| crystal | system | theory | remark | activation energy of non-dissociative desorption at 250 °C (Arrhenius) [eV] | log10 A (s⁻¹), molecular desorption, 250 °C | common logarithm of k_des in s⁻¹ for the molecularly adsorbed species leaving intact at 150 °C | common logarithm of k_des in s⁻¹ for the molecularly adsorbed species leaving intact at 250 °C | common logarithm of k_des in s⁻¹ for the molecularly adsorbed species leaving intact at 350 °C |
|---|---|---|---|---|---|---|---|---|
| a-SiO2 with a surface OH coverage of 4.1 per nm² | HfCl4 adsorbed on a full inhibitor layer of (3-aminopropyl)triethoxysilane (bound by APTES + H* → SiC7H18NO2* + C2H6O; 1.4 per nm²), slab cell with a surface area of 1.45 nm² | transition-state theory on r2SCAN+rVV10 | not checked against measurements; one patch of a glass that a learned potential made; the slab has a lower form; with estimated vibrations | 0.88 | 18.0 | 7.5 | 9.5 | 10.8 |